Cs2CaThTe4 in P2/m, monoclinic was studied in r2SCAN+rVV10, where its Cs root mean square displacement (1D RMSD) at 0 K equals 0.050 Å, its Ca root mean square displacement (1D RMSD) at 0 K equals 0.056 Å, its Th root mean square displacement (1D RMSD) at 0 K equals 0.033 Å and its Te root mean square displacement (1D RMSD) at 0 K equals 0.042 Å.
La3Bi5O12 in I-43m, cubic was studied in r²SCAN, where its La root mean square displacement (1D RMSD) at 0 K equals 0.034 Å, its Bi root mean square displacement (1D RMSD) at 0 K equals 0.031 Å and its O root mean square displacement (1D RMSD) at 0 K equals 0.062 Å.
Within r2SCAN+U, Cs2RbV3F12 in P-1, triclinic is found to have a Cs root mean square displacement (1D RMSD) at 0 K of 0.052 Å, a Rb root mean square displacement (1D RMSD) at 0 K of 0.050 Å, a V root mean square displacement (1D RMSD) at 0 K of 0.042 Å and a F root mean square displacement (1D RMSD) at 0 K of 0.070 Å.
antifluorite Rb2S in Fm-3m, cubic was studied in r2SCAN+rVV10, where its Rb root mean square displacement (1D RMSD) at 0 K equals 0.056 Å and its S root mean square displacement (1D RMSD) at 0 K equals 0.064 Å.
Within r2SCAN+rVV10, gamma-PdCl2 in P21/c, monoclinic is found to have a Pd root mean square displacement (1D RMSD) at 0 K of 0.041 Å and a Cl root mean square displacement (1D RMSD) at 0 K of 0.057 Å.
Cu2MgSe2 in R-3m was studied in r²SCAN, where its Cu root mean square displacement (1D RMSD) at 0 K equals 0.057 Å, its Mg root mean square displacement (1D RMSD) at 0 K equals 0.062 Å and its Se root mean square displacement (1D RMSD) at 0 K equals 0.042 Å.
Within r2SCAN+rVV10, YInSe2 in R3m, rhombohedral is found to have an Y root mean square displacement (1D RMSD) at 0 K of 0.042 Å, an In root mean square displacement (1D RMSD) at 0 K of 0.062 Å and a Se root mean square displacement (1D RMSD) at 0 K of 0.045 Å.
BaBiO(AsO4) in P-1, triclinic was studied in r²SCAN, where its Ba root mean square displacement (1D RMSD) at 0 K equals 0.039 Å, its Bi root mean square displacement (1D RMSD) at 0 K equals 0.033 Å, its As root mean square displacement (1D RMSD) at 0 K equals 0.038 Å and its O root mean square displacement (1D RMSD) at 0 K equals 0.064 Å.
Within r2SCAN+rVV10, Cs6OCl4 in R-3c, rhombohedral is found to have a Cs root mean square displacement (1D RMSD) at 0 K of 0.051 Å, an O root mean square displacement (1D RMSD) at 0 K of 0.074 Å and a Cl root mean square displacement (1D RMSD) at 0 K of 0.072 Å.
Within r²SCAN, Ti2GaC MAX phase in P63/mmc is found to have a Ti root mean square displacement (1D RMSD) at 0 K of 0.037 Å, a Ga root mean square displacement (1D RMSD) at 0 K of 0.046 Å and a C root mean square displacement (1D RMSD) at 0 K of 0.051 Å.
Within r²SCAN, BaCaGaF7 in P2/c, monoclinic is found to have a Ba root mean square displacement (1D RMSD) at 0 K of 0.039 Å, a Ca root mean square displacement (1D RMSD) at 0 K of 0.047 Å, a Ga root mean square displacement (1D RMSD) at 0 K of 0.038 Å and a F root mean square displacement (1D RMSD) at 0 K of 0.065 Å.
Within r2SCAN+U, Tl2Nb6VCl18 in R-3 is found to have a Tl root mean square displacement (1D RMSD) at 0 K of 0.055 Å, a Nb root mean square displacement (1D RMSD) at 0 K of 0.035 Å, a V root mean square displacement (1D RMSD) at 0 K of 0.047 Å and a Cl root mean square displacement (1D RMSD) at 0 K of 0.055 Å.
Within r²SCAN, CaAuIn2 in Cmcm, orthorhombic is found to have a Ca root mean square displacement (1D RMSD) at 0 K of 0.056 Å, an Au root mean square displacement (1D RMSD) at 0 K of 0.037 Å and an In root mean square displacement (1D RMSD) at 0 K of 0.041 Å.
Ba2SeS in Pmmn was studied in r2SCAN+rVV10, where its Ba root mean square displacement (1D RMSD) at 0 K equals 0.040 Å, its Se root mean square displacement (1D RMSD) at 0 K equals 0.046 Å and its S root mean square displacement (1D RMSD) at 0 K equals 0.058 Å.
Within r²SCAN, La2WO6 in Pmn21 is found to have a La root mean square displacement (1D RMSD) at 0 K of 0.034 Å, a W root mean square displacement (1D RMSD) at 0 K of 0.028 Å and an O root mean square displacement (1D RMSD) at 0 K of 0.060 Å.
Within r²SCAN, SnNbS2 in P63/mmc, hexagonal is found to have a Sn root mean square displacement (1D RMSD) at 0 K of 0.049 Å, a Nb root mean square displacement (1D RMSD) at 0 K of 0.033 Å and a S root mean square displacement (1D RMSD) at 0 K of 0.046 Å.